Task: estimate the PBEsol on HSE06 geometries result for V(Si)-O(C) in 3C-SiC (3C polytype, charge 0, spin 1, about C3v symmetry, nucleus: C with 3 Si at 1.83 Å, with the most spin, mean of 3 alike).
Answer: isotropic ¹³C hyperfine coupling a 55.7 MHz, axial ¹³C hyperfine coupling b (A∥ = a + 2b) 20.4 MHz and net spin on the atom (in its Voronoi cell) 0.483 electrons